First-principles data

## Sn3Nb2Ti3 in P63/mcm, hexagonal, He interstitial (He(i))
r2SCAN results
E_bind (single He interstitial): -1.45 eV
partial atomic volume of a single added He atom: 6.9 Å3
ΔM_tot of the cell on adding one He atom: 3.54 μ_B

## Fe4La3Si4 in I4/mmm, tetragonal, He interstitial (He(i))
r2SCAN results
E_bind (single He interstitial): -0.78 eV
partial atomic volume of a single added He atom: 11.2 Å3
ΔM_tot of the cell on adding one He atom: 0.00 μ_B

## ZrCuGe2 in P4/nmm, interstitial He
r2SCAN results
E_bind (single He interstitial): -2.70 eV
partial atomic volume of a single added He atom: 7.9 Å3
ΔM_tot of the cell on adding one He atom: 0.00 μ_B

## NiNbGe in Pnma, orthorhombic, He interstitial (He(i))
r2SCAN results
E_bind (single He interstitial): -3.83 eV
partial atomic volume of a single added He atom: 7.8 Å3
ΔM_tot of the cell on adding one He atom: 0.00 μ_B

## AlTi4Ge7 in I-4m2, tetragonal, He interstitial (He(i))
r2SCAN results
E_bind (single He interstitial): -3.25 eV
partial atomic volume of a single added He atom: 13.4 Å3
ΔM_tot of the cell on adding one He atom: 0.00 μ_B

## Ti3Nb2Ge3 in C2/m, interstitial He
r2SCAN results
E_bind (single He interstitial): -2.05 eV
partial atomic volume of a single added He atom: 4.8 Å3
ΔM_tot of the cell on adding one He atom: 0.00 μ_B

## Nb5Ge3 in I4/mcm, tetragonal, He interstitial (He(i))
r2SCAN results
E_bind (single He interstitial): -3.57 eV
partial atomic volume of a single added He atom: 7.3 Å3
ΔM_tot of the cell on adding one He atom: 0.00 μ_B